DFT results

| compound | space group | system | method | remark | result |
|---|---|---|---|---|---|
| GaAs(110), with one OH on each top Ga and one H on each top As | - | etch step *Ga + *AsH + HF(g) + HF(g) → *Ga-F + *AsH-H + HF(g) (HF splitting its H-F bond over Ga and AsH, with a second HF as the proton's relay), 1.35 nm² cell | transition-state theory on ωB97M-V//r²SCAN+rVV10 | not checked against measurements; the products lie above the transition state; the surface is metastable, as it has a lower form | log10 of the rate constant of crossing the barrier in s⁻¹ (from the adsorbed state, 25 °C) -28.5; log10 of the rate constant of crossing the barrier in s⁻¹ (from the adsorbed state, 250 °C) -10.6; log10 of the rate constant of crossing the barrier in s⁻¹ (from the adsorbed state, 600 °C) -1.0 |
| Pt3Si | Pnma, No. 62 | r2SCAN structure, axes c < a < b | LAK + Boltzmann transport with a constant mean free path | the same calculation in r2SCAN missed its lab check; a component's sign depends on the scattering that is assumed | ordinary weak-field Hall coefficient at 295 K (negative if electron-like) (field along a) 5.68 ×10⁻¹⁰ m³/C; ordinary weak-field Hall coefficient at 295 K (negative if electron-like) (field along b) -2.62 ×10⁻¹⁰ m³/C; ordinary weak-field Hall coefficient at 295 K (negative if electron-like) (field along c) 9.02 ×10⁻¹⁰ m³/C; ordinary weak-field Hall coefficient at 295 K (negative if electron-like) (averaged over directions) 4.03 ×10⁻¹⁰ m³/C |
| [VO(OH)3(H2O)]⁻ in aqueous solution | - | distorted trigonal bipyramidal, doublet | ωB97M-V/SMD//B3LYP-D4 with no outer waters | - | HOMO energy -8.873 eV; LUMO energy (may be a diffuse state) 0.798 eV; continuum solvation energy -339.2 kJ/mol; dipole moment (about the center of mass) 6.25 D |
| gas-phase dissociation GeF4(thf) → GeF3(thf) + F | - | thf: tetrahydrofuran | r²SCAN-D4//ωB97X-D3(BJ) | not checked against measurements | bond dissociation energy at 0 K 5.21 eV |
| elementary step cyclo[CH(O)CHCHCHCHCH]* → cyclo[CCHCH(O)CHCHCH]* + H* on the Mo(321) surface | - | - | rev-vdW-DF2 | this method missed its lab check | activation barrier from the adsorbed reactant 1.12 eV |
| gas-phase oxidative addition CoCp(CO) + CH4 → CoH(CH3)Cp(CO) | - | - | PBE0-D3(BJ) on a saddle from the learned potential OrbMol-v2 | not checked against measurements; DFT didn't confirm this saddle | transition-state electronic energy relative to the separated reactants (triplet path) 176.8 kJ/mol |
| 3-atom silver cluster supported on the bare (10-10) surface of wurtzite ZnO | - | lowest heaped or upright form | r²SCAN+rVV10 | - | shortest Ag-Ag distance within the cluster 2.62 Å; shortest distance to a surface O atom 2.24 Å; net Bader charge on the cluster 0.57 e; net Hirshfeld spin moment on the cluster 0.1 μB; adhesion energy against the free cluster frozen in this shape (positive if bound) 2.96 eV |
| reaction CF3CF2CHF2(g) + e⁻ → C2F5(g) + CHF2⁺(g) + 2e⁻ | - | parent molecule: 1,1,1,2,2,3,3-heptafluoropropane | ωB97M-V//ωB97X-D3(BJ) | - | thermochemical threshold energy at 0 K 12.53 eV |
| one Ga atom on free-standing pristine monolayer 1T-HfS2 | - | where it lands | r²SCAN+rVV10 | - | Bader charge of Ga 0.70 e; shortest Ga-S distance 2.67 Å |
| β-gallium sesquioxide | - | substitutional As impurity at the O site, on the O site with 4 Ga neighbours at a mean 2.01 Å, net spin 0 μB at charge +3 and 1 μB at charge +2, in a metastable form at charge +2 | HSE | it has rearranged away from the named sites; one charge is never the lowest (negative U); the host also self-traps holes; such values missed their lab check | emission width at 0 K (hole capture at charge +2) 0.61 eV |
| β-Si3N4(0001) surface with 6.0 OH groups and 6.0 NH groups per nm² | - | etch step (*N)2(*NH)Si(OH) + H2O(g) → (*N)2Si(OH)2···*NH2 (H2O adding across the Si-N back bond (to *NH)), 1.50 nm² cell | r²SCAN+rVV10 | not checked against measurements; the surface is metastable, as it has a lower form | adsorption energy before reaction (negative if bound) -0.64 eV; reaction energy (from the separated reactants to the product) 0.89 eV |
| clean CoSi2(111) surface with Si–Co–Si trilayer termination | - | surface Si atom (bonded to 3 Co and 2 Si, and to N of the adsorbate; 0.1 Å above the adsorbate-free surface's top heavy atom; one of 2 alike) beside intact adsorbed Zr(NEtMe)4, coverage 0.91 per nm² | r²SCAN+rVV10 | - | shortest bond length Si-Co 2.27 Å; longest bond length Si-Co 2.28 Å; shortest bond length Si-Si 2.59 Å; longest bond length Si-Si 2.61 Å; bond length Si-N (to the adsorbate) 1.87 Å |
| AlN (10-10) surface, NH2:Al = 1:1 and H:N = 1:1 in the top layer, NH2 on Al and H on N | - | reaction N-AlMe(OiPr)* + H → N-Al(OiPr)* + CH4 (ligand's removal by a hydrogen atom; following N-H* + AlMe2(OiPr) → N-AlMe(OiPr)* + CH4; the grafted Al is bonded to one N and one NH2 of the surface), 0.93 nm² cell | RPBE//r²SCAN+rVV10 | not checked against measurements | adsorption energy before reaction (negative if bound) -0.04 eV; reaction energy (from the separated reactants to the separated products) -1.77 eV; reaction energy (from the separated reactants to the adsorbed products, before desorption) -1.63 eV; desorption energy of the gaseous product -0.13 eV |
| a-InGaO (In:Ga = 3:1) | - | O atom (bonded to 2 In and 2 Ga; 3.92 Å from the defect) at interstitial H (charge +1; as a hydroxyl; nearest metals In at 2.4 Å, Ga at 2.6 Å, In at 2.7 Å, In at 2.9 Å and Ga at 3.2 Å) | r²SCAN | not checked against measurements; a learned potential made the glass; without the cell's charged background, about 0.2 eV higher per unit of positive charge; with the core hole its sign may differ | initial-state O 1s binding-energy shift (relative to its element's mean in the defect-free film) 0.26 eV; initial-state O 1s binding-energy shift (relative to the same atom without the defect) 0.04 eV |
| Ru(CO)3 adsorbed on Ru(0001) with an O precoverage of 12.6 nm⁻² | - | 1.59 nm² cell | optB88-vdW//rev-vdW-DF2 | the same calculation in rev-vdW-DF2 missed its lab check on clean surfaces; the clean surface's cell may differ in width; it binds differently on the clean surface | change in adsorption energy from the clean surface (positive if weaker) 1.46 eV |
| amorphous In-Ga-Zn oxide (In:Ga:Zn = 5:1:3) | - | In atom (with a share of the trapped electrons; neighbours O at 2.10, 2.17, 2.18, 2.41 and 2.41 Å; nearest metal In at 3.04 Å; 2.58 Å from the defect) at an O vacancy holding one H (charge -1; as H on metal; the missing O was bonded to 3 In and 1 Zn; nearest metals In at 1.7 Å, Zn at 2.1 Å, In at 2.5 Å, In at 2.6 Å and In at 3.4 Å) | r²SCAN ΔSCF | not checked against measurements; a learned potential made the glass; it may ionize in a larger cell; metals trap two of the electrons, and in HSE06 such forms are almost never as stable as charge +1; without the cell's charged background, about 0.2 eV higher per unit of positive charge | core-level In 3d binding-energy shift (relative to its element's mean in the defect-free film) -0.66 eV |
| gas-phase dissociation Zr(CH2SiMe3)Cl3 → ZrCl3 + CH2SiMe3 | - | - | PBE0-D3(BJ)//ωB97X-D3(BJ) | not checked against measurements | bond dissociation energy at 0 K 3.14 eV |
| ruthenium monoaluminide (RuAl) | Pm-3m, No. 221 | phosphorus trapped by the ruthenium vacancy, P next to 7 Ru and 4 Al, one Al atom moved from its own site to a site of Ru | r²SCAN+rVV10 on rescaled r²SCAN geometries | not checked against measurements | binding energy of interstitial P to the vacancy (positive if they attract, without zero-point energy) 5.01 eV; binding energy of interstitial P to the vacancy (positive if they attract, with zero-point energy from r2SCAN) 5.05 eV |
| SiOC(CH3)(CHC(CH3)(O)) adsorbed on Ir(111) | - | - | r²SCAN+rVV10//rev-vdW-DF2 | the same calculation in rev-vdW-DF2 missed its lab check | formation energy (against CH4(g), H2O(g), SiH4(g) and H2(g)) 2.50 eV |
| amorphous SiO2 with a surface OH density of 4.1 nm⁻² | - | reaction O-H* + SiH3Me → O-SiH2Me* + H2 (first ligand exchange), 1.45 nm² cell | transition-state theory on r²SCAN+rVV10 | this method missed its lab check on barriers; one patch of a glass that a learned potential made | log10 of the rate of crossing the barrier in s⁻¹ (from the gas at 1 Torr, per free site, 100 °C) -11.5; log10 of the rate of crossing the barrier in s⁻¹ (from the gas at 1 Torr, per free site, 200 °C) -8.8; log10 of the rate of crossing the barrier in s⁻¹ (from the gas at 1 Torr, per free site, 300 °C) -7.1; log10 of the rate of crossing the barrier in s⁻¹ (from the gas at 1 Torr, per free site, 400 °C) -5.8; log10 of the rate constant of crossing the barrier in s⁻¹ (from the adsorbed state, 100 °C) -7.2; log10 of the rate constant of crossing the barrier in s⁻¹ (from the adsorbed state, 200 °C) -3.4 |
| freestanding HfO2 membrane with (100) faces and 6 cation layers, derived from the cubic Fm-3m polymorph | - | bare, held to its symmetry | one-shot HSE06 on r²SCAN+rVV10 orbitals and geometries | not checked against measurements; keeps its phase only while its symmetry is held; the k-mesh can miss a band edge | electron affinity (from the bulk band edge, mean of both faces) 3.39 eV |
| homogeneous gas reaction in which RhCl3 and Si2H6 swap ligands to yield RhHCl2 and SiH3SiH2Cl | - | - | PBE0-D3(BJ) on a saddle from the learned potential OrbMol-v2 | not checked against measurements; DFT didn't confirm this saddle; a ground state's spin is unsure | transition-state electronic energy relative to the separated reactants (singlet path) -145.3 kJ/mol |
| the reaction SiBr3I* → SiBr2I* + Br* on Si-terminated tetragonal WSi2(112) | - | - | optB88-vdW//rev-vdW-DF2 | the same calculation in rev-vdW-DF2 missed its lab check; an adsorbate has partly split; the barrier may be far too high, as the path may not begin at the reactant's lowest pose; the saddle is mainly another motion than the bond's breaking | activation barrier from the adsorbed reactant 0.69 eV |
| free-standing (111) slab of monoclinic (P21/c) ZrO2 with 4 cation layers | - | bare | r²SCAN+rVV10 | not checked against measurements | spacing between cation layers 1 and 2 (counted from the surface, mean of both faces) 2.834 Å; spacing between cation layers 2 and 3 (counted from the surface, mean of both faces) 2.849 Å |